With r2SCAN+SOC, we obtain for the calcium gold germanide Ca2AuGe2 (space group C2/m) (remark: doubtful: it includes the strain energy of another functional's geometry) an energy of formation of -0.78 eV/atom.
With r2SCAN+rVV10, we obtain for the scandium gallium aluminum nitride Sc3GaAl2N6 (space group Cm) (remark: doubtful: it includes the strain energy of another functional's geometry) an energy of formation of -1.63 eV/atom.